{"compound": "H_fcc/Ru(0001) at θ_H = 1", "system": "surface Ru atom (bonded to 3 H and 9 Ru, and to In of the adsorbate; 0.1 Å above the adsorbate-free surface's top heavy atom) beside intact adsorbed InCl3, surface coverage 0.99 nm⁻²", "method": "RPBE ΔSCF on r²SCAN+rVV10 geometries", "remark": "its lab check passed, but had no case like this", "BE(Ru 3d5/2) relative to the Fermi edge with single-line experimental calibration [eV]": 279.77, "Ru 3d5/2 BE shift from the substrate signal [eV]": -0.23}